Calculated properties

- underdense amorphous InGaZnO₄ of density 4.75 g/cm³, O atom (bonded to 2 In and 1 Ga; 3.20 Å from the defect) at an O vacancy (charge 0; the missing O was bonded to 3 In; nearest metals In at 1.8 Å, In at 1.9 Å, In at 2.3 Å, Ga at 3.2 Å and Zn at 3.6 Å): LAK on r2SCAN geometries (remark: such values missed their lab check; a learned potential made the glass) quadrupole coupling C_Q of ¹⁷O 4.12 MHz